amorphous SiO2 surface bearing 4.1 OH groups per nm², reaction O-H* + Ru(PhEt)(Et-chd) → O-Ru(PhEt)(Et-chd·H)* (Ru(PhEt)(Et-chd) = (1-ethyl-1,4-cyclohexadiene)(ethylbenzene)ruthenium) at a full inhibitor layer of (dimethylamino)trimethylsilane (bound by SiMe3(NMe2) + H* → SiC3H9* + C2H7N; 2.8 per nm²), 1.45 nm² cell | r2SCAN+rVV10 (remark: not checked against measurements; a higher saddle may lie on the way; a spectator ligand has slipped on or left its metal; an unconfirmed saddle; one patch of a glass that a learned potential made; the slab has a lower form) | transition-state energy (relative to the separated reactants): 2.97 eV | shift of the transition-state energy by the inhibitor (inhibited less uninhibited surface, each at its best site): 3.77 eV
clean W(110), reaction HfCl4 → HfCl3* + Cl* at a full inhibitor layer of ethanethiol (bound by EtSH → C2H5S* + ½ H2; 6.1 per nm²), less one molecule per cell,, 1.48 nm² cell | optB88-vdW//r2SCAN+rVV10 (remark: not checked against measurements; from a constrained structure, not a true saddle; the top may be a constrained point on the way into the layer) | transition-state energy (relative to the separated reactants): -0.23 eV | shift of the transition-state energy by the inhibitor (inhibited less uninhibited surface, each at its best site): 2.22 eV
bare TiN(100), reaction [C6H6N]* + MoOF4 → F* + [C6H6N]MoOF3* at a full inhibitor layer of aniline (bound by aniline → C6H6N* + ½ H2; 4.5 per nm²), 1.78 nm² cell | optB88-vdW//r2SCAN+rVV10 (remark: not checked against measurements; from a constrained structure, not a true saddle; the top may be a constrained point on the way into the layer) | transition-state energy (relative to the separated reactants): 0.64 eV
β-Si3N4(0001) with 6.0 OH and 6.0 NH per nm², carrying the product of O-H* + MoO2Br2 → O-MoO2Br* + HBr, reaction MoO2Br* + H2 → MoHOBr(OH)*, 1.50 nm² cell | ωB97M-V//r2SCAN+rVV10 with a CCSD(T) cluster correction (remark: not checked against measurements; the reference surface relaxed to a lower form; the slab has a lower form) | transition-state energy (relative to the separated reactants): 1.70 eV | reaction energy (from the separated reactants to the adsorbed products): 0.36 eV
clean Ru(0001), reaction [C5H14NSi]* + Ru(EtCp)2 → EtCp* + [C5H14NSi]Ru(EtCp)* (Ru(EtCp)2 = bis(ethylcyclopentadienyl)ruthenium) at a full inhibitor layer of (dimethylamino)trimethylsilane (bound by SiMe3(NMe2) → SiC5H14N* + ½ H2; 1.9 per nm²), 1.57 nm² cell | r2SCAN+rVV10 (remark: not checked against measurements; from a constrained structure, not a true saddle) | transition-state energy (relative to the separated reactants): 4.40 eV | activation barrier (from the adsorbed state): 5.04 eV
MgSiO3 (amorphous), reaction Si-O + NH3 → Si-NH2 + H-O of one molecule with one Si-O bond, lowest found in a search over such bonds | rev-vdW-DF2 on r2SCAN+rVV10 geometries (remark: barely checked against measurements; a learned potential made the glass; probably about 0.2 eV too low, to judge by coupled cluster on molecules; the search is unsure in glasses with a metal; the attacked bond doesn't fully break; a higher saddle may lie on the way) | transition-state energy (relative to the free gas and the empty glass): 0.42 eV
amorphous Al2O3 surface bearing 7.2 OH groups per nm², reaction [CH3O3S]* + MoO2Cl2 → Cl* + [CH3O3S]MoO2Cl at a full inhibitor layer of methanesulfonic acid (bound by MeSO3H + OH* → CH3SO3* + H2O; 3.6 per nm²), 1.11 nm² cell | HSE06-D3(BJ)//r2SCAN+rVV10 (remark: not checked against measurements; from a constrained structure, not a true saddle; one patch of a glass that a learned potential made; the slab has a lower form; the true top may be higher) | transition-state energy (relative to the separated reactants): 0.11 eV | activation barrier (from the adsorbed state): 1.15 eV
amorphous Ta2O5 surface bearing 4.7 OH groups per nm², reaction [C4H9O3P]H* + HfCl4 → [C4H9O3P]HfCl3* + HCl at a full inhibitor layer of butylphosphonic acid (bound by BuPO3H2 + OH* → PC4H10O3* + H2O; 4.7 per nm²), 1.27 nm² cell | HSE06-D3(BJ)//r2SCAN+rVV10 (remark: not checked against measurements; one patch of a glass that a learned potential made; the slab has a lower form) | transition-state energy (relative to the separated reactants): 0.39 eV | activation barrier (from the adsorbed state): 0.97 eV | reaction energy (from the separated reactants to the separated products): -0.14 eV
amorphous HfO2 with 6.7 OH per nm², reaction O-H* + HfCl4 → O-HfCl3* + HCl at a full inhibitor layer of ethanethiol (bound by EtSH + OH* → C2H5S* + H2O; 3.3 per nm²), less one molecule per cell,, 1.19 nm² cell | HSE06-D3(BJ)//r2SCAN+rVV10 (remark: not checked against measurements; one patch of a glass that a learned potential made) | transition-state energy (relative to the separated reactants): -0.73 eV | activation barrier (from the adsorbed state): 1.64 eV | shift of the transition-state energy by the inhibitor (inhibited less uninhibited surface, each at its best site): 1.04 eV | reaction energy (from the separated reactants to the separated products): -0.70 eV
bare Pt(111), reaction Ru(tmm)(CO)3 → C7H5O3Ru* + H* (by C-H scission; Ru(tmm)(CO)3 = tricarbonyl(trimethylenemethane)ruthenium) at a full inhibitor layer of (dimethylamino)trimethylsilane (bound by SiMe3(NMe2) → SiC5H14N* + ½ H2; 1.8 per nm²), 1.67 nm² cell | r2SCAN+rVV10 (remark: not checked against measurements; the inhibitors move aside, over an unknown barrier) | transition-state energy (relative to the separated reactants): 0.73 eV | activation barrier (from the adsorbed state): 1.27 eV | shift of the transition-state energy by the inhibitor (inhibited less uninhibited surface, each at its best site): 3.76 eV
amorphous TiO2 surface bearing 4.1 OH groups per nm², reaction [C6H6N]* + MoO2Cl2 → Cl* + [C6H6N]MoO2Cl at a full inhibitor layer of aniline (bound by aniline + OH* → C6H6N* + H2O; 2.7 per nm²), 1.46 nm² cell | HSE06-D3(BJ)//r2SCAN+rVV10 (remark: not checked against measurements; an unconfirmed saddle; one patch of a glass that a learned potential made) | transition-state energy (relative to the separated reactants): -0.72 eV | activation barrier (from the adsorbed state): 0.85 eV
Na2Si2O5 (amorphous), reaction Na-O + H2O → Na-OH + H-O of one molecule with one Na-O bond, at one 2.2 Å bond picked for a low transition state and for a low product, with the attacked Na bonded to 3 O, and the leaving O to 1 Si and 2 Na at angles of 87° and 145° to the bond | rev-vdW-DF2 on r2SCAN+rVV10 geometries (remark: barely checked against measurements; a learned potential made the glass; other bonds change too; probably about 0.2 eV too low, to judge by coupled cluster on molecules; the search is unsure in glasses with a metal; the product is barely a minimum) | transition-state energy (relative to the free gas and the empty glass): -0.90 eV | activation barrier (from the molecule's lowest state beside the bond): 0.21 eV